Simulation summary

1. VPd5Cu4 (P4/mmm), (101) surface, 11.8 Å film: HSE (remark: doubtful: it includes the strain energy of another functional's geometry) γ_surf 1.71 J/m^2
2. La2Pd3Zn6 (P-62m), (10-10)-oriented surface, 6.6 Å slab: GGA-PBEsol work function 3.49 eV
3. YAlO3, (010)-oriented film, ca. 11 Å thick, in the ordered crystal's own setting, outermost O sites occupied by Se: vdW-DF3-opt1 electron affinity 4.72 eV
4. TiNi2Si2 (P4/nmm), (100) surface, 3.6 Å film: r²SCAN work function 4.64 eV